Simulation summary

compound & symmetry & system & method & remark & result \\
\hline
TiW & Fd$\bar{3}$m, #227 & in the unit cell of VW & DFT-HSE06 & - & DOS near E$_F$ (about ±0.2 eV) 1.012 states/eV per atom; mean Fermi velocity ⟨v$_F$⟩ 5.705 10⁵ m/s \\
Na$_2$SnBr$_4$ & Cmmm, #65 & - & MACE-MPA-0 (machine-learned potential) & - & Voigt–Reuss–Hill shear modulus 6.03 GPa; aggregate Young's modulus Y (VRH) 15.46 GPa; Poisson's ratio (Voigt–Reuss–Hill average) 0.283; longitudinal wave speed c$_L$ in a polycrystal 2.406 km s⁻¹; transverse wave speed c$_T$ in a polycrystalline solid 1.324 km s⁻¹; θ$_D$ from the mean sound velocity 136.4 K \\
Hf$_2$VIn & P4/mmm, #123 & - & SCAN+rVV10 & - & cell volume per atom 19 Å³/atom \\
HfZr$_2$PbO$_8$ & I$\bar{4}$2m, #121 & - & DFT-r2SCAN & - & average electronic part of the relative permittivity 5.408; static refractive index n(0) averaged over directions 2.325; extraordinary minus ordinary refractive index -0.153 \\
AgAlSiSe$_4$ & I$\bar{4}$, #82 & - & HISS & - & calculated band gap E$_g$ 3.4 eV \\
Hg$_2$Zn$_2$Se$_3$Te & C2, #5 & - & MACE-MPA-0 (machine-learned potential) & - & E$_f$ -0.4 eV atom⁻¹ \\
TaTiZnGa & I$\bar{4}$m2, #119 & - & DFT-HSE06 & - & θ$_D$ from the mean sound velocity 370.1 K \\
BiNbO$_4$ & C2, #5 & in the unit cell of BiVO$_4$ & DFT-HSE06 & - & threshold energy for strong absorption (10 per micrometer) 5.642 eV; R(589 nm) 11.61 %; index of refraction n for 589 nm light 2.034; extinction coefficient k at 589 nm 0.000; index of refraction n for 193 nm light 2.703; extinction coefficient k at 193 nm 0.986 \\
Na$_2$HfCl$_2$Br$_4$ & C2/m, #12 & - & DFT-PBEsol & without LO-TO splitting & highest-frequency Γ mode without LO–TO splitting 287 1/cm \\
CdHg$_4$S$_2$Se$_3$ & Imm2, #44 & - & PET-MAD-S 1.6 (machine-learned potential) & - & E$_f$ -0.3 eV atom⁻¹ \\
CrTiSi$_3$C$_5$ & P3m1, #156 & biaxially strained by +0.5% in the (0001) plane & r2SCANh & - & calculated band gap E$_g$ 0.8 eV \\
Pt$_2$CuIn & I4/mmm, #139 & - & r2SCAN+SOC & - & cell volume per atom 15 Å³/atom \\